Crystal	Case	Theory	Remark	Shift in carbon 1s binding energy from that of C bonded to 3 H and O in vapor-phase hafnium tetramethoxide [eV]
a-SiO2 with 2.1 OSiMe3/nm² and 2.1 OH/nm²	C atom (in C4H13HfO4; bonded to 3 H and O; C-O 1.40 Å; one of 3 alike) of reacted Hf(OMe)4 (turned into C4H13HfO4 (with H from the slab, on O)), coverage 0.69 per nm²	PBEsol ΔSCF on r2SCAN+rVV10 geometries	not checked against measurements; one small patch, and a learned potential made the glass; the surface is metastable, as it has a lower form; other products may be lower	-1.39